{"formula": "SiH₂Br₂* dissociation to SiH₂Br* + Br* over Si-terminated HfSi(210) (lattice constants b < c < a)", "xc": "optB88-vdW//rev-vdW-DF2", "remark": "the same calculation in rev-vdW-DF2 missed its lab check; it probably has a faster way to split", "forward barrier Ea,fwd, referenced to the adsorbed reactant [eV]": 0.28, "ETS − E(gas-phase reactant) [eV]": -1.72}
{"formula": "CCHCHCHCO* → CCHCHCHC* + O* on Ir(100)", "xc": "rev-vdW-DF2", "remark": "this method missed its lab check", "forward barrier Ea,fwd, referenced to the adsorbed reactant [eV]": 0.65}
{"formula": "dissociation of adsorbed N₂H₄ into 2 adsorbed NH₂ on Rh(111) at a Cp precoverage of 1.3 nm⁻²", "case": "cell cross-section 1.57 nm^2", "xc": "r2SCAN+rVV10//rev-vdW-DF2", "remark": "the same calculation in rev-vdW-DF2 missed its lab check on clean surfaces' barriers; the slab's lower magnetic state isn't used", "forward barrier Ea,fwd, referenced to the adsorbed reactant [eV]": 0.42, "reverse barrier referenced to the products adsorbed separately [eV]": 1.96}
{"formula": "the reaction CH3CH2CH2* → CH3CH2CH* + H* on Al/Cu-terminated η2-CuAl(001) (axes b < c < a)", "xc": "optB88-vdW//rev-vdW-DF2", "remark": "the same calculation in rev-vdW-DF2 missed its lab check; the barrier may be too low, as DFT didn't follow the whole path", "forward barrier Ea,fwd, referenced to the adsorbed reactant [eV]": 1.89}
{"formula": "elementary step COOH* → CO₂* + H* on CO-covered Ru(101̄5) with 8.9 preadsorbed CO per nm²", "case": "cell cross-section 1.35 nm^2", "xc": "rev-vdW-DF2", "remark": "this method missed its lab check on clean surfaces' barriers; the layer rearranges into a higher form than its reference, and a lower one may exist; the search may have missed a lower arrangement of the layer", "forward barrier Ea,fwd, referenced to the adsorbed reactant [eV]": 0.90, "reverse barrier referenced to the products adsorbed separately [eV]": 1.07, "ΔΔE_TS (covered − clean, each vs. gas phase) [eV]": 0.74}
{"formula": "reaction Ni(dmap)2* → Ni(CH3N(CH3)CH2C(CH3)O)(dmap)* + H* on Al/Ni-terminated NiAl(110) precovered with 11.0 H per nm²", "case": "1.64 nm² cell, dmap: 1-dimethylamino-2-propoxide", "xc": "RPBE//rev-vdW-DF2", "remark": "the saddle has no imaginary mode on a rigid slab", "forward barrier Ea,fwd, referenced to the adsorbed reactant [eV]": 2.01, "ΔΔE_TS (covered − clean, each vs. gas phase) [eV]": 0.53}
{"formula": "reaction Ta(NH2)Cp(CO)2* → Ta(NH2)Cp(CO)* + CO* on N-terminated ε-TaN(10-11)", "xc": "rev-vdW-DF2", "remark": "this method missed its lab check", "forward barrier Ea,fwd, referenced to the adsorbed reactant [eV]": 0.34}
{"formula": "reaction of 1,3-cyclohexadiene (chd*) to cyclo[CH₂CHCHCHCHCH]* + H* on I-covered Mo(110) with 5.3 I per nm²", "case": "1.12 nm² cell, chd: 1,3-cyclohexadiene", "xc": "optB88-vdW//rev-vdW-DF2", "remark": "the same calculation in rev-vdW-DF2 missed its lab check on clean surfaces' barriers; the layer rearranges into a higher form than its reference, and a lower one may exist", "forward barrier Ea,fwd, referenced to the adsorbed reactant [eV]": 0.17, "ΔΔE_TS (covered − clean, each vs. gas phase) [eV]": 2.16}
{"formula": "bond scission in SiH₃Cl* giving SiH₃* + Cl* on Si-terminated tetragonal WSi₂(112) after adsorption of an additional 14.5 Si atoms nm⁻²", "case": "cell cross-section 1.24 nm^2", "xc": "optB88-vdW//rev-vdW-DF2", "remark": "the same calculation in rev-vdW-DF2 missed its lab check on clean surfaces' barriers; the surface itself rearranges; the layer rearranges into a lower form than its reference; an adsorbed state may be short-lived; the search may have missed a lower arrangement of the layer", "forward barrier Ea,fwd, referenced to the adsorbed reactant [eV]": 0.59}
{"formula": "surface decomposition of MoO₂Br₂* to MoOBr₂* + O* on the Si termination of Mo₅Si₃(110)", "xc": "optB88-vdW//rev-vdW-DF2", "remark": "the same calculation in rev-vdW-DF2 missed its lab check; it probably has a faster way to split", "forward barrier Ea,fwd, referenced to the adsorbed reactant [eV]": 0.39, "ETS − E(gas-phase reactant) [eV]": -2.45}
{"formula": "surface decomposition of CH₃OH* to CH₃O* + H* on the Al termination of Ni₂Al₃(101̄1)", "xc": "r2SCAN+rVV10//rev-vdW-DF2", "remark": "the same calculation in rev-vdW-DF2 missed its lab check", "forward barrier Ea,fwd, referenced to the adsorbed reactant [eV]": 0.35, "ETS − E(gas-phase reactant) [eV]": -0.67}
{"formula": "SiCl₄(ads) → SiCl₃(ads) + Cl(ads) on TaSi₂(101̄2) (Si termination, Si precoverage 11.8 nm⁻²)", "case": "cell cross-section 1.53 nm^2", "xc": "optB88-vdW//rev-vdW-DF2", "remark": "the same calculation in rev-vdW-DF2 missed its lab check on clean surfaces' barriers; DFT didn't follow the whole path", "forward barrier Ea,fwd, referenced to the adsorbed reactant [eV]": 0.57, "ETS − E(gas-phase reactant) [eV]": -0.04}
{"formula": "reaction Sc(cyclo[C(CH2)CHCHCHCH])* → Sc* + cyclo[C(CH2)CHCHCHCH]* on Sc/Si-terminated ScSi(010) (axes c < a < b)", "xc": "rev-vdW-DF2", "remark": "this method missed its lab check", "forward barrier Ea,fwd, referenced to the adsorbed reactant [eV]": 1.56}
{"formula": "the reaction Al(C2H5)(acac)* → Al(acac)* + C2H5* on Al/Cu-terminated θ-CuAl2(101)", "case": "acac: acetylacetonate", "xc": "RPBE//rev-vdW-DF2", "forward barrier Ea,fwd, referenced to the adsorbed reactant [eV]": 0.90}
{"formula": "TiBr₄* → TiBr₃* + Br* step on Al-terminated Al₃Ti(110) at a CH₃CH(CH₂)CH₃ precoverage of 3.6 nm⁻²", "case": "cell cross-section 1.4 nm^2", "xc": "r2SCAN+rVV10//rev-vdW-DF2", "remark": "the same calculation in rev-vdW-DF2 missed its lab check on clean surfaces' barriers; the program warned about an electronic state; an adsorbed state may be short-lived; the layer rearranges into a higher form than its reference, and a lower one may exist", "forward barrier Ea,fwd, referenced to the adsorbed reactant [eV]": 0.70}
{"formula": "reaction Ti(C6H6)* → Ti* + C6H6* on Si/Ti-terminated C54-TiSi2(131) (axes a < b < c)", "xc": "RPBE//rev-vdW-DF2", "remark": "a much lower path may exist; only an estimate, as no saddle converged", "forward barrier Ea,fwd, referenced to the adsorbed reactant [eV]": 1.44}
{"formula": "splitting of SiHCH₂CHCH₂* into CH₂CHCH₂* and SiH* on the (010) face of NiSi terminated by nickel and silicon (b the shortest axis, c the longest)", "xc": "rev-vdW-DF2", "remark": "this method missed its lab check", "forward barrier Ea,fwd, referenced to the adsorbed reactant [eV]": 0.92}
{"formula": "CH₃COH* → CH₃CO* + H* on Pt(111)", "xc": "optB88-vdW//rev-vdW-DF2", "remark": "the same calculation in rev-vdW-DF2 missed its lab check", "forward barrier Ea,fwd, referenced to the adsorbed reactant [eV]": 0.21}
{"formula": "SiBrCH₃* scission to SiCH₃* + Br* on Si-terminated ZrSi₂ (021) (axis convention c < a < b)", "xc": "optB88-vdW//rev-vdW-DF2", "remark": "the same calculation in rev-vdW-DF2 missed its lab check", "forward barrier Ea,fwd, referenced to the adsorbed reactant [eV]": 0.22}
{"formula": "reaction Hf(CH3)2Cp2* → Hf(CH2)(CH3)Cp2* + H* on Hf/N-terminated HfN(100)", "xc": "rev-vdW-DF2", "remark": "this method missed its lab check; an adsorbed state has a lower form, perhaps behind a barrier; the barrier may be too low, as DFT didn't follow the whole path", "forward barrier Ea,fwd, referenced to the adsorbed reactant [eV]": 1.08}
{"formula": "reaction iPr-amd* → CH3CH(CH3)NCCH3* + CH3CH(CH3)N* on Co/Si-terminated CoSi2(110)", "case": "iPr-amd: N,N'-diisopropylacetamidinate", "xc": "r2SCAN+rVV10//rev-vdW-DF2", "remark": "the same calculation in rev-vdW-DF2 missed its lab check", "forward barrier Ea,fwd, referenced to the adsorbed reactant [eV]": 0.62}
{"formula": "Si₂Cl₆(ads) → SiCl₂SiCl₃(ads) + Cl(ads) on MoSi₂(112) (tetragonal, Si termination, F precoverage 12.1 nm⁻²)", "case": "cell cross-section 1.24 nm^2", "xc": "rev-vdW-DF2", "remark": "this method missed its lab check on clean surfaces' barriers; the surface itself rearranges; the layer rearranges into a higher form than its reference, and a lower one may exist; may include a further rebuilding of the surface", "forward barrier Ea,fwd, referenced to the adsorbed reactant [eV]": 4.66, "ETS − E(gas-phase reactant) [eV]": 4.09}
{"formula": "surface step AlH(CH₃)₂(ads) → AlH(CH₃)(ads) + CH₃(ads) on Al/Rh-terminated RhAl(110) with a preadsorbed CH₃ coverage of 7.9 nm⁻²", "case": "cell cross-section 1.01 nm^2", "xc": "optB88-vdW//rev-vdW-DF2", "remark": "the same calculation in rev-vdW-DF2 missed its lab check on clean surfaces' barriers; the surface itself rearranges; the layer rearranges into a higher form than its reference, and a lower one may exist", "forward barrier Ea,fwd, referenced to the adsorbed reactant [eV]": 1.36, "reverse barrier referenced to the products adsorbed separately [eV]": 0.83, "ETS − E(gas-phase reactant) [eV]": 0.75}
{"formula": "the reaction Ni(CH2CHCH2)(Cp)* → Ni(cyclo[CCHCHCHCH])(CH2CHCH2)* + H* on Ni-terminated δ-Ni2Si(100) (axes b < a < c) precovered with 1.9 CH2CHCH2 per nm²", "case": "1.05 nm² cell", "xc": "rev-vdW-DF2", "remark": "this method missed its lab check on clean surfaces' barriers; the layer rearranges into a higher form than its reference, and a lower one may exist; an adsorbate's ring lies on the surface, and has nearly left its metal; the barrier may be too high, as the path starts above the reactants' lowest state", "forward barrier Ea,fwd, referenced to the adsorbed reactant [eV]": 1.23}
{"formula": "Ru(C₂H₄)Cl₃* → RuCl₃* + C₂H₄* on Al/Ru-terminated RuAl(110)", "xc": "rev-vdW-DF2", "remark": "this method missed its lab check", "forward barrier Ea,fwd, referenced to the adsorbed reactant [eV]": 0.16}
{"formula": "the reaction SiH3CH3* → SiH2CH3* + H* on Si-terminated Mo3Si(110) precovered with 3.7 PF3 per nm²", "case": "1.35 nm² cell", "xc": "RPBE//rev-vdW-DF2", "remark": "the layer rearranges into a higher form than its reference, and a lower one may exist; the saddle has no imaginary mode on a rigid slab; the reactant is unbound in this method, so this means little", "forward barrier Ea,fwd, referenced to the adsorbed reactant [eV]": 0.11}
{"formula": "elementary step AlH₃I* → AlH₂I* + H* on D0₂₃-type ZrAl₃(110) with Al termination", "xc": "RPBE//rev-vdW-DF2", "forward barrier Ea,fwd, referenced to the adsorbed reactant [eV]": 0.07}
{"formula": "reaction H₂* → 2 H* on Al-terminated Al₃Ta(110) precovered with 2.9 I per nm²", "case": "cell cross-section 1.4 nm^2", "xc": "rev-vdW-DF2", "remark": "this method missed its lab check on clean surfaces' barriers; the saddle is mainly another motion than the bond's breaking", "forward barrier Ea,fwd, referenced to the adsorbed reactant [eV]": 0.71, "reverse barrier referenced to the products adsorbed separately [eV]": 1.25, "ETS − E(gas-phase reactant) [eV]": 0.65}